Computed values

At the PET-OMat-S (machine-learned potential) level, SrAg₅Se₄ (Immm, orthorhombic) shows a volume of 24.7 Å³ per atom.
According to LDA, NiNb₂S₄Se₂ (C2/m, monoclinic) has a density of states within about 0.4 eV of the Fermi level of 0.210 states/eV per atom.
At the PET-MAD-S 1.6 (machine-learned potential) level, the (100) face of NaBaAgSnSe₄ (I-4, tetragonal) (11.1 Å slab) shows a surface energy of 0.27 J/m².
At the GGA-PBEsol level, a neutral Al vacancy (site 3 of 5) in Ga3Al5As8 (Pm) (32-atom cell) (remark: doubtful) shows a net spin moment of the cell of 0.197 μB and a largest spin moment on one atom of 0.022 μB.
At the MS1 level, AgCu₂VSe₄ (P-42m, tetragonal) shows a calculated widest gap near the Fermi level of 0.984 eV and a calculated gap between filled and empty levels of 0.984 eV.
According to r²SCAN, substitutional iron on the copper site in CuO (copper monoxide) (I4/m, tetragonal) (1 out of 16) (remark: doubtful: the cells may be in different spin or electronic states, so their differences needn't come from the stated change) has a change in volume per atom of 2.587 %.
According to rVV10, a freestanding sheet of NbTe₂ (niobium(IV) telluride) (P6₃/mmc, hexagonal) (2 monolayers) has a density of states within about 0.2 eV of the Fermi level of 0.884 states/eV per atom.
At the PET-MAD-S 1.6 (machine-learned potential) level, substitutional bromine on the selenium site (next to 3 Zr) in Zr₂TiSe₃Te₃ (Cm, monoclinic) (1 out of 9) (remark: doubtful: it includes the strain energy of another functional's geometry) shows a substitution energy of -0.41 eV.